Calculated properties

We ran N12 on Ta3Ru4Zn [R-3m] (on the lattice of V3Ru4Zn) and found that its average DOS within approximately ±0.2 eV of the Fermi level is 0.323 states/eV per atom. We ran AM05 on HfPdFeGa [I-4m2] (+3.6% shear strain between [001] and [110]) and found that its average DOS within approximately ±0.4 eV of the Fermi level is 0.642 states/eV per atom and its maximum local spin moment is 1.365 μ_B. When intermetallic BaZnCd6 [P4/mmm] is calculated with LDA, the V/N is 23.6 Å³/atom. When Sr2Pt3ZnGe4 (strontium platinum zinc germanide) [P-4m2] is calculated with MS1, the V/N is 19.5 Å³/atom. When InGa3N3Sb [P3m1] is calculated with PET-MAD-S 1.6 (machine-learned potential) (remark: without LO-TO splitting), the maximum zone-center phonon frequency (no LO-TO splitting) is 676 cm-1. We ran HSE06 on lead monosulfide [Amm2] and found that its calculated VBM–CBM gap is 0.68 eV. In experiments on PbS (phase not stated), the band gap is 0.4 eV (195 K). When HfSnPtSe6 (hafnium tin platinum selenide) [R3] (at 4 GPa) is calculated with HSE12, the calculated smallest direct gap is 1.866 eV. When W8Pt [I4/mmm] (at 4 GPa) is calculated with r2SCAN, the relative volume variation is -1.250 %. When LaCuGe (lanthanum copper germanide) [P-6m2] (-0.75% isotropic strain within the (0001) plane) is calculated with WC, the lowest zone-center optical phonon frequency (negative if imaginary) is 82.04 cm-1. When RbAuTeSe2 [C2/c] is calculated with PBEsol, the enthalpy of formation is -0.43 eV/atom. We ran HSE06 on Hf2Pt2SSe7 [P3m1] (remark: doubtful) and found that its calculated VBM–CBM gap is 0.21 eV. When intermetallic TiIr2Ga [I4/mmm] (-1% strain applied along the [001] axis) is calculated with PET-OMat-S (machine-learned potential), the strain energy per atom is 0.715 meV atom⁻¹ and the stress along the uniaxial loading direction (positive for tension) is -1.526 GPa.